First-principles data

GAM predicts that ScCsTe$_2$O$_8$ in P$\bar{3}$m1, no. 164 has a ΔH$_f$ of -1.45 eV/atom.

HSE06 predicts that HfZr2SiC4 in P3m1 has a cell volume per atom of 14.7 Å^3/atom.

r2SCAN predicts that Ni3Si in Pm-3m (-1% biaxial strain in the (110) plane) has a cell volume per atom of 10.3 Å^3/atom.

HLE16 predicts that AlIn$_5$P$_6$ in P31m, no. 157 has a hole effective mass (harmonic mean over directions) of 0.316 m_0.

vdW-DF-cx gives Li$_2$ZnSi in F$\bar{4}$3m, no. 216 a bulk modulus B of 52 GPa.

r2SCAN predicts that Nb$_2$Co$_3$Al in Cmmm, no. 65 has a cell volume per atom of 13.1 Å^3/atom.

GLLB-SC predicts that CdSiN2 in I-42d (+2.4% biaxial strain in the (001) plane, other dimensions held) (remark: doubtful) has a hole effective mass (harmonic mean over directions) of 1.284 m_0.

r2SCAN predicts that Y$_2$CoAgO$_6$ in R$\bar{3}$, no. 148 (remark: doubtful) has a magnetization M of 0.20 μ_B/atom.

HSE12 predicts that PdCu$_2$Al$_3$ in P4/mmm, no. 123 ((001) plane strained biaxially by +0.8%) has a DOS near E$_F$ (about ±0.2 eV) of 0.162 states/eV per atom.

PET-OMAD-S (machine-learned potential) gives CdHg3Pb2Si2P8 in C2 a min. optical phonon freq. at Γ (imag. as negative) of 31.74 cm-1.

AM05 gives Ni$_7$Sn in P$\bar{6}$m2, no. 187 a DOS near E$_F$ (about ±0.2 eV) of 1.576 states/eV per atom, a spin polarization near E$_F$ of -59.71 % and a maximum site-projected spin moment of 0.584 Bohr magnetons.

OFR2 gives Ta$_3$Ni in Pm$\bar{3}$n, no. 223 a cell volume per atom of 16.1 Å^3/atom.

PET-OMat-S (machine-learned potential) gives Nb2SN in P63/mmc a min. optical phonon freq. at Γ (imag. as negative) of 77.40 cm-1.

optB88-vdW gives TaMo$_3$Se$_7$Te in P3m1, no. 156 a DOS near E$_F$ (about ±0.4 eV) of 0.243 states/eV per atom.

OFR2 predicts that SnPt$_4$S$_7$Se$_3$ in P3m1, no. 156 (1.5 GPa) has a DOS near E$_F$ (about ±0.4 eV) of 0.112 states/eV per atom.

r2SCAN predicts that V$_2$MoO$_8$ in C2/m, no. 12 (8 GPa) (remark: doubtful: the gap is so narrow that the bands may be crossed or inverted) has a theoretical direct band gap of 1.176 eV.